Simulation summary

Q: What does r²SCAN give for cleavage fracture on (100) planes in ZnTe (F-43m, #216) (complementary Zn- and Te-terminated surfaces, initial interplanar distance 1.53 Å at the cleavage plane) (remark: may depend on the slab's thickness)?
A: The ideal work of separation (rigid, fully separated) is 2.746 J m⁻².

Task: estimate the r²SCAN result for brittle cleavage along a (111) sheet of W solutes occupying Co lattice sites in CoSi2 (Fm-3m, #225) (CaF2-type structure, W areal density 2.05 nm⁻² or 1 per 4 in-plane primitive cells, neutral supercell, cut between layers spaced 1.53 Å, Si outermost on both faces).
Answer: energy per unit area to pull the two half-crystals rigidly apart by 0.25 Å 0.386 J m⁻², energy per unit area to pull the two half-crystals rigidly apart by 0.45 Å 0.952 J m⁻², energy per unit area to pull the two half-crystals rigidly apart by 0.65 Å 1.514 J m⁻², energy per unit area to pull the two half-crystals rigidly apart by 0.9 Å 2.095 J m⁻², energy per unit area to pull the two half-crystals rigidly apart by 1.4 Å 2.796 J m⁻² and energy per unit area to pull the two half-crystals rigidly apart by 2.2 Å 3.176 J m⁻²

Task: estimate the r²SCAN result for cleavage fracture on (-201) planes in Ga2O3 (C2/m, #12) (β-Ga2O3 structure, b < c < a, β = 104°, cleaved between atomic layers 1.07 Å apart, both surfaces Ga-terminated).
Answer: energy per unit area to pull the two half-crystals rigidly apart by 1.4 Å 3.718 J m⁻², energy per unit area to pull the two half-crystals rigidly apart by 1.9 Å 4.354 J m⁻², energy per unit area to pull the two half-crystals rigidly apart by 2.6 Å 4.784 J m⁻², energy per unit area to pull the two half-crystals rigidly apart by 3.6 Å 4.982 J m⁻² and ideal work of separation (rigid, fully separated) 5.086 J m⁻²

Task: estimate the GGA-PBEsol result for brittle cleavage along a (0001) sheet of V solutes occupying Co lattice sites in Co (P63/mmc, #194) (V coverage 4.78 atoms nm⁻² or 1 per 4 primitive 1×1 cells, no net cell charge, cleavage through a 1.98 Å interlayer gap).
Answer: energy per unit area to pull the two half-crystals rigidly apart by 0.57 Å 1.523 J m⁻²

Task: estimate the r²SCAN result for cleavage fracture on (110) planes in ZrN (Fm-3m, #225) (separated between two adjacent mixed Zr–N layers, originally 1.62 Å apart) (remark: r2SCAN probably overstates the clean faces' magnetism).
Answer: energy per unit area to pull the two half-crystals rigidly apart by 1.4 Å 4.369 J m⁻², energy per unit area to pull the two half-crystals rigidly apart by 1.9 Å 5.153 J m⁻², energy per unit area to pull the two half-crystals rigidly apart by 2.6 Å 5.606 J m⁻², energy per unit area to pull the two half-crystals rigidly apart by 3.6 Å 5.867 J m⁻² and ideal work of separation (rigid, fully separated) 6.004 J m⁻²

Task: estimate the r2SCAN+rVV10 result for cleavage fracture on (0001) planes in PtSe2 (P-3m1, #164) (1T polytype, split across a 2.70 Å interplanar gap, selenium exposed on both sides).
Answer: energy per unit area to pull the two half-crystals rigidly apart by 0.15 Å 0.004 J m⁻², energy per unit area to pull the two half-crystals rigidly apart by 0.3 Å 0.015 J m⁻², energy per unit area to pull the two half-crystals rigidly apart by 0.45 Å 0.032 J m⁻², energy per unit area to pull the two half-crystals rigidly apart by 0.6 Å 0.052 J m⁻², energy per unit area to pull the two half-crystals rigidly apart by 0.8 Å 0.082 J m⁻² and energy per unit area to pull the two half-crystals rigidly apart by 0.9 Å 0.097 J m⁻²

Q: What does r²SCAN give for cleavage fracture on (211) planes in ScN (Fm-3m, #225) (separated between two adjacent mixed Sc–N layers, originally 0.92 Å apart)?
A: The energy per unit area to pull the two half-crystals rigidly apart by 0.15 Å is 0.191 J m⁻², the energy per unit area to pull the two half-crystals rigidly apart by 0.3 Å is 0.679 J m⁻², the energy per unit area to pull the two half-crystals rigidly apart by 0.45 Å is 1.347 J m⁻², the energy per unit area to pull the two half-crystals rigidly apart by 0.6 Å is 2.115 J m⁻², the energy per unit area to pull the two half-crystals rigidly apart by 0.71 Å is 2.704 J m⁻² and the energy per unit area to pull the two half-crystals rigidly apart by 0.8 Å is 3.187 J m⁻².

Task: estimate the r²SCAN result for cleavage through a sheet of Hf on Ir sites in the (111) plane of Ir (Fm-3m) (3.91 Hf per nm² or 1 per 4 primitive cells of the plane, neutral cell, cut between atomic planes 2.22 Å apart).
Answer: energy per unit area to pull the two half-crystals rigidly apart by 0.25 Å 0.528 J m⁻², energy per unit area to pull the two half-crystals rigidly apart by 0.45 Å 1.309 J m⁻², energy per unit area to pull the two half-crystals rigidly apart by 0.65 Å 2.114 J m⁻², energy per unit area to pull the two half-crystals rigidly apart by 0.9 Å 2.987 J m⁻², energy per unit area to pull the two half-crystals rigidly apart by 1.4 Å 4.157 J m⁻² and energy per unit area to pull the two half-crystals rigidly apart by 2.2 Å 4.921 J m⁻²

Task: estimate the r²SCAN result for cleavage fracture on (100) planes in Mo2C (Pbcn, #60) (isotypic with ζ-Fe2N, a < c < b, cut through a layer rather than between layers, C topmost on both sides) (remark: this cut was chosen for its relaxed work, and a flat one may break fewer bonds).
Answer: energy per unit area to pull the two half-crystals rigidly apart by 0.15 Å 0.197 J m⁻², energy per unit area to pull the two half-crystals rigidly apart by 0.3 Å 0.688 J m⁻², energy per unit area to pull the two half-crystals rigidly apart by 0.45 Å 1.346 J m⁻², energy per unit area to pull the two half-crystals rigidly apart by 0.6 Å 2.075 J m⁻², energy per unit area to pull the two half-crystals rigidly apart by 0.8 Å 3.050 J m⁻² and energy per unit area to pull the two half-crystals rigidly apart by 1.05 Å 4.150 J m⁻²

Task: estimate the r²SCAN result for brittle cleavage along a (10-10) sheet of Bi solutes occupying N lattice sites in AlN (P63mc, #186) (wurtzite-type, 1 Bi per 4 planar primitive cells (1.62 at./nm²), electrically neutral cell, fracture through the 1.79 Å gap between atomic planes, Al and N in the outermost layer of each face).
Answer: ideal work of separation (rigid, fully separated) 4.928 J m⁻²

Q: What does r²SCAN give for cleavage fracture on (211) planes in Nb (Im-3m, #229) (cut across the 1.35 Å interlayer gap) (remark: r2SCAN probably overstates the clean faces' magnetism)?
A: The energy per unit area to pull the two half-crystals rigidly apart by 0.15 Å is 0.077 J m⁻², the energy per unit area to pull the two half-crystals rigidly apart by 0.3 Å is 0.292 J m⁻², the energy per unit area to pull the two half-crystals rigidly apart by 0.45 Å is 0.607 J m⁻², the energy per unit area to pull the two half-crystals rigidly apart by 0.6 Å is 0.986 J m⁻², the energy per unit area to pull the two half-crystals rigidly apart by 0.8 Å is 1.534 J m⁻² and the energy per unit area to pull the two half-crystals rigidly apart by 1.05 Å is 2.210 J m⁻².